{"formula": "Nb5Pb", "sg": "No. 65", "xc": "DFT-PBEsol", "lowest optical phonon frequency at Γ (imaginary shown as negative) [cm-1]": 81.01}
{"formula": "Sc2In2AlN5", "sg": "No. 160", "case": "in the Sc2Ga2AlN5 lattice", "xc": "DFT-r2SCAN", "lowest optical phonon frequency at Γ (imaginary shown as negative) [cm-1]": 111.0, "mean electronic dielectric constant ε∞": 7.162, "n_avg (long-wavelength limit, mean over directions)": 2.676, "ne − no": -0.060}
{"formula": "Ba4Zn2SbAsBi2", "sg": "Cm", "case": "on the lattice of Sr4Zn2SbAsBi2", "xc": "DFT-r2SCAN", "lowest optical phonon frequency at Γ (imaginary shown as negative) [cm-1]": 32.64}
{"formula": "AgAuS2", "sg": "No. 12", "case": "-1% axial strain in the [100] direction", "xc": "DFT (LDA)", "lowest optical phonon frequency at Γ (imaginary shown as negative) [cm-1]": 61.54}
{"formula": "C54 TiGe2", "sg": "No. 70", "case": "+1% biaxial strain parallel to (001), zero out-of-plane strain", "xc": "DFT-PBEsol", "lowest optical phonon frequency at Γ (imaginary shown as negative) [cm-1]": 88.69}
{"formula": "Sr3Lu2Ag2O5Se2", "sg": "No. 139", "case": "in the Sr3Sc2Ag2O5Se2 lattice", "xc": "DFT-r2SCAN", "lowest optical phonon frequency at Γ (imaginary shown as negative) [cm-1]": -64.77, "mean electronic dielectric constant ε∞": 5.243, "n_avg (long-wavelength limit, mean over directions)": 2.290}
{"formula": "BaGeAs2O8", "sg": "No. 12", "case": "(001) plane strained biaxially by -3%", "xc": "DFT-PBEsol", "lowest optical phonon frequency at Γ (imaginary shown as negative) [cm-1]": 68.06, "mean electronic dielectric constant ε∞": 3.430, "n_avg (long-wavelength limit, mean over directions)": 1.852}
{"formula": "Ti3VCN3", "sg": "Pmm2", "xc": "DFT-PBEsol", "lowest optical phonon frequency at Γ (imaginary shown as negative) [cm-1]": 162.5, "electron-phonon coupling constant λ": 0.789, "electronic mean free path ℓ at room temperature [nm]": 2.780}
{"formula": "PdNiSn4", "sg": "No. 123", "case": "at 2 GPa", "xc": "DFT-HSE06", "lowest optical phonon frequency at Γ (imaginary shown as negative) [cm-1]": 76.78}
{"formula": "ordered GaSb0.75P0.25", "sg": "No. 215", "case": "-1.5% axial strain in the [111] direction", "xc": "DFT-PBEsol", "lowest optical phonon frequency at Γ (imaginary shown as negative) [cm-1]": 55.06}
{"formula": "Sr2Y2O5", "sg": "No. 12", "case": "in the Sr2Sc2O5 lattice", "xc": "DFT-PBEsol", "lowest optical phonon frequency at Γ (imaginary shown as negative) [cm-1]": -124.3}
{"formula": "NaAuF6", "sg": "No. 148", "xc": "SevenNet-0+D3(BJ) (machine-learned potential)", "lowest optical phonon frequency at Γ (imaginary shown as negative) [cm-1]": -78.60}
{"formula": "6H-CdI2", "sg": "P3m1", "xc": "PET-OMAD-S+D3(BJ) (machine-learned potential)", "lowest optical phonon frequency at Γ (imaginary shown as negative) [cm-1]": 18.33}
{"formula": "SrPbC4N4S4", "sg": "C2", "case": "on the lattice of BaPbC4N4S4", "xc": "SevenNet-l3i5 (machine-learned potential)", "lowest optical phonon frequency at Γ (imaginary shown as negative) [cm-1]": 36.60}
{"formula": "TlScCl2F4", "sg": "No. 12", "xc": "DFT-r2SCAN", "lowest optical phonon frequency at Γ (imaginary shown as negative) [cm-1]": 72.85, "mean electronic dielectric constant ε∞": 3.038, "n_avg (long-wavelength limit, mean over directions)": 1.743}
{"formula": "VRuCoSi3", "sg": "No. 160", "case": "+2% biaxial strain parallel to (0001), zero out-of-plane strain", "xc": "DFT-PBEsol", "lowest optical phonon frequency at Γ (imaginary shown as negative) [cm-1]": 138.8}
{"formula": "Y4Sn2N", "sg": "I4/mmm", "xc": "PET-OMAD-S (machine-learned potential)", "lowest optical phonon frequency at Γ (imaginary shown as negative) [cm-1]": 84.66}
{"formula": "AlB2N3", "sg": "No. 36", "case": "(001) plane strained biaxially by +3%", "xc": "DFT-r2SCAN", "lowest optical phonon frequency at Γ (imaginary shown as negative) [cm-1]": 218.3, "average κL at room temperature [W/m-K]": 61.23, "directionally averaged lattice thermal conductivity at room temperature without isotope scattering [W/m-K]": 63.09}
{"formula": "Ge2S2SeTe", "sg": "P3m1", "case": "on the lattice of Sn2S2SeTe", "xc": "rVV10", "lowest optical phonon frequency at Γ (imaginary shown as negative) [cm-1]": -38.60}
{"formula": "Au4InSn3", "sg": "Pmm2", "xc": "DFT-PBEsol", "lowest optical phonon frequency at Γ (imaginary shown as negative) [cm-1]": 31.88}
{"formula": "SrLaIr4Ge4", "sg": "No. 65", "xc": "DFT-PBEsol", "lowest optical phonon frequency at Γ (imaginary shown as negative) [cm-1]": 72.70}
{"formula": "TaRhIrAl", "sg": "No. 47", "xc": "HSEsol", "lowest optical phonon frequency at Γ (imaginary shown as negative) [cm-1]": 16.81}
{"formula": "Rb4HIBr2", "sg": "No. 10", "xc": "optB88-vdW", "lowest optical phonon frequency at Γ (imaginary shown as negative) [cm-1]": 22.70}
{"formula": "CuSnBi", "sg": "No. 216", "case": "at 3 GPa", "xc": "DFT-HSE06", "lowest optical phonon frequency at Γ (imaginary shown as negative) [cm-1]": 76.53}